compound	symmetry	method	E$_{f}$ [eV per atom]
In2GaP3	Imm2	DFT-PBEsol	-0.26
antiperovskite Sr$_{3}$SnO	-	DFT-PBEsol	-1.59
Zn5Se2Te3	C2/m	PET-OMAD-S (machine-learned potential)	-0.26
MgCu$_{3}$O$_{4}$	#156	DFT-PBEsol	-1.01